Computed values

crystal & symmetry & case & functional & remark & nuclear quadrupole coupling constant of ¹⁷O [MHz] \\
\hline
monoclinic HfO2 & P21/c & Al on Hf's site next to interstitial H, charge -1, spin 1/2, about C1 symmetry, nucleus: O with 4 Hf at 2.12 to 2.28 Å, 2.16 Å from the atom with the most spin & DD-PBE0 on HSE06 geometries & this charge is never the stable one; the sign means little, as η is near 1 & -0.43 \\